First-principles data

r²SCAN run on orthorhombic NbRhNi [No. 38], substitutional titanium impurity at the niobium site (Ti(Nb)) (next to 2 Nb, 4 Ni and 6 Rh), x_Ti = 12.5% finished: lattice parameter a = 3.878 Å, unit-cell edge length b = 3.578 Å, cell parameter along the c axis = 12.05 Å, average distance from the impurity site to the 12 nearest atoms = 2.720 Å, relative change in mean atomic volume = -0.734 %
r²SCAN run on Zr2GaSb3 [P-4m2], Ta substituting for Zr, 1 in 8 finished: lattice parameter a = 3.916 Å, cell parameter along the c axis = 8.716 Å, average distance from the impurity site to the 9 nearest atoms = 2.945 Å, relative change in mean atomic volume = -1.409 %
r²SCAN run on 6H-BaRuO3 [P63/mmc], Sb substituting for Ru (site 2 of 2), 1 in 6 finished: lattice parameter a = 5.753 Å, cell parameter along the c axis = 14.13 Å, average distance from the impurity site to the 6 nearest atoms = 1.989 Å, relative change in mean atomic volume = 2.289 %
r²SCAN run on orthorhombic CaMg2Pt [No. 62] finished: lattice parameter a = 7.914 Å, unit-cell edge length b = 7.929 Å, cell parameter along the c axis = 5.675 Å
r²SCAN run on hexagonal Cu3Sn [No. 194], substitutional iridium impurity at the tin site (Ir(Sn)), substitution level 1/6 finished: lattice parameter a = 5.433 Å, cell parameter along the c axis = 4.306 Å, average distance from the impurity site to the 12 nearest atoms = 2.640 Å, relative change in mean atomic volume = -2.141 %
r2SCAN+D3(BJ) run on rhombohedral NbBSe [No. 166] finished: lattice parameter a = 3.239 Å, cell parameter along the c axis = 29.62 Å, density ρ = 6.764 g/cm³, ⟨dNN⟩ = 2.294 Å, mean interlayer spacing ⟨d⟩ = 9.875 Å
r²SCAN run on tetragonal AcOBr [No. 129], substitutional selenium impurity at the bromine site (Se(Br)), x_Se = 6.25% finished: lattice parameter a = 4.306 Å, cell parameter along the c axis = 7.621 Å, average distance from the impurity site to the 18 nearest atoms = 3.704 Å, relative change in mean atomic volume = 0.215 %
r²SCAN run on La2ScAlO6 [P21/c] finished: lattice parameter a = 5.555 Å, unit-cell edge length b = 5.548 Å, cell parameter along the c axis = 9.593 Å
r²SCAN run on tetragonal Nb2Rh3Zn [No. 123] finished: lattice parameter a = 2.902 Å, cell parameter along the c axis = 10.62 Å
r²SCAN run on YPdGe2 [P21/m], Zr substituting for Y, 1 in 8 finished: lattice parameter a = 3.966 Å, unit-cell edge length b = 4.226 Å, cell parameter along the c axis = 9.345 Å, average distance from the impurity site to the 14 nearest atoms = 3.229 Å, relative change in mean atomic volume = -1.296 %
r²SCAN run on orthorhombic Hf5Co2Sb [No. 69] finished: lattice parameter a = 9.900 Å, unit-cell edge length b = 9.900 Å, cell parameter along the c axis = 12.66 Å
r²SCAN run on tetragonal ScTiNi2 [No. 123], substitutional platinum impurity at the nickel site (Pt(Ni)), x_Pt = 12.5% finished: lattice parameter a = 3.062 Å, cell parameter along the c axis = 6.345 Å, average distance from the impurity site to the 13 nearest atoms = 2.846 Å, relative change in mean atomic volume = 2.070 %
r²SCAN run on monoclinic Rh2In9 [No. 14] finished: lattice parameter a = 7.030 Å, unit-cell edge length b = 7.060 Å, cell parameter along the c axis = 9.729 Å, density ρ = 8.536 g/cm³, ⟨dNN⟩ = 2.763 Å, β (conventional cell) = 93.04 degrees
r²SCAN run on hexagonal ScCu3Ga2 [No. 194] finished: lattice parameter a = 4.136 Å, cell parameter along the c axis = 11.68 Å
r²SCAN run on Ge2N2O [Cmc21], Br substituting for O, 12.5% Br finished: lattice parameter a = 9.585 Å, unit-cell edge length b = 5.815 Å, cell parameter along the c axis = 5.161 Å, average distance from the impurity site to the 2 nearest atoms = 2.463 Å, relative change in mean atomic volume = 4.203 %
HSE06+D3 run on rhombohedral ordered MoSe1.75S0.25 [No. 160] finished: lattice parameter a = 6.496 Å, cell parameter along the c axis = 19.57 Å, density ρ = 6.745 g/cm³, ⟨dNN⟩ = 2.463 Å, mean interlayer spacing ⟨d⟩ = 6.525 Å